cubic Y2O3, Zr_{Y}–F_{O}, charge +1, spin 1/2, on the Y site with 6 O at a mean 2.28 Å, about C1 symmetry, nucleus: Y with 6 O at 2.24 to 2.33 Å, 3.62 Å from the atom with the most spin | HSE06 hybrid DFT (remark: hardly checked against measurements for such a metal; the isotropic part lacks core polarization) | ⁸⁹Y principal hyperfine coupling constant (smallest in magnitude) -0.33 MHz | intermediate-magnitude principal value of the ⁸⁹Y hyperfine tensor -0.95 MHz | ⁸⁹Y principal hyperfine coupling constant (largest in magnitude) -5.01 MHz